DFT results

| Crystal | Symmetry | Functional | Shear modulus (Hill average) [GPa] | Young's modulus (Hill average) [GPa] | Highest zone-centre vibration of the computed cell [cm⁻¹] | Poisson's ratio (Hill average) | Longitudinal speed of sound in a polycrystal [km/s] | Transverse speed of sound in a polycrystal [km/s] |
|---|---|---|---|---|---|---|---|---|
| ClS2TlZr | No. 11 | PET-OMat-S (machine-learned potential) | 14.14 | 36.14 | 317.1 | 0.278 | 3.111 | 1.725 |